Sr3CaTi4O12 [C2], (31-1) surface by r²SCAN+rVV10 → surface formation energy 1.45 J/m2
Nb2CuSi2 [P4/mbm], (310) surface by DFT-r2SCAN → surface formation energy 1.80 J/m2
CaHg5In2(100) slab [I4/mmm] by DFT-r2SCAN → surface formation energy 0.42 J/m2
BaAg3Al5(001) slab [Cmcm] by DFT-r2SCAN → surface formation energy 0.93 J/m2
Fe5Pt(331) slab [Cmmm] by DFT-r2SCAN → surface formation energy 2.49 J/m2
Sr3SiO [Pnma], (121) surface by r²SCAN+rVV10 → surface formation energy 0.81 J/m2
LiAg6F12 [R-3], (10-11) surface by DFT-r2SCAN → surface formation energy 0.36 J/m2
Cr5B3(105) slab [I4/mcm], no spin by DFT-r2SCAN → surface formation energy 3.88 J/m2
Ti10In3Sb3(11-20) slab [P-62m] by DFT-r2SCAN → surface formation energy 1.57 J/m2
W2AlSi3(001) slab [P4mm] by DFT-r2SCAN → surface formation energy 2.24 J/m2
CuZn3InS5(051) slab [C222_1] by DFT-r2SCAN → surface formation energy 0.58 J/m2
MnRh3(100) slab [Pm-3m] by DFT-r2SCAN → surface formation energy 2.42 J/m2
Ti4N [Cmmm], (130) surface by DFT-r2SCAN → surface formation energy 2.11 J/m2
Ti5BSb3(11-20) slab [P6_3/mcm] by DFT-r2SCAN → surface formation energy 1.25 J/m2
CaBeGe(11-23) slab [P-6m2] by DFT-r2SCAN → surface formation energy 1.18 J/m2
SrCu4Si3(101) slab [P4/mmm] by DFT-r2SCAN → surface formation energy 0.97 J/m2
SrHgCl4(001) slab [I4_1/a] by DFT-r2SCAN → surface formation energy 0.24 J/m2
HfHg6 [P4/mmm], (101) surface by DFT-r2SCAN → surface formation energy 0.36 J/m2
monoclinic SrBiO3(010) slab by r²SCAN+rVV10 → surface formation energy 0.89 J/m2
Ca3CrS5 [P63/mcm], (10-12) surface by DFT-r2SCAN → surface formation energy 0.68 J/m2
Tl2Ti4O9 [C2/m], (100) surface by DFT-r2SCAN → surface formation energy 0.13 J/m2
perovskite calcium manganate(120) slab [Pnma] by DFT-r2SCAN → surface formation energy 1.52 J/m2
ordered Ga0.75Al0.25Sb(310) slab [P-43m] by DFT-r2SCAN → surface formation energy 0.66 J/m2
ThCr2Si2-type SmCo2P2(105) slab by DFT-r2SCAN → surface formation energy 1.39 J/m2
TlSr2BiO6(100) slab [C2/m] by DFT-r2SCAN → surface formation energy 0.81 J/m2
Ag6VF12(21-31) slab [R-3] by DFT-r2SCAN → surface formation energy 0.29 J/m2
ZrNi4As2 [P42/mnm], (221) surface by DFT-r2SCAN → surface formation energy 1.57 J/m2
Ti5In4Al [P4/mmm], (111) surface by DFT-r2SCAN → surface formation energy 1.37 J/m2
TmSc(BO3)2(10-17) slab [R-3] by DFT-r2SCAN → surface formation energy 1.19 J/m2
AgMnInTe3(40-1) slab [Cm] by DFT-r2SCAN (remark: may be polar) → surface formation energy 0.37 J/m2
Cu3In [Pmmn], (010) surface by DFT-r2SCAN → surface formation energy 1.21 J/m2
koechlinite (Bi2MoO6), (120) face by r²SCAN+rVV10 (remark: perhaps lowered by a distortion) → surface formation energy 0.85 J/m2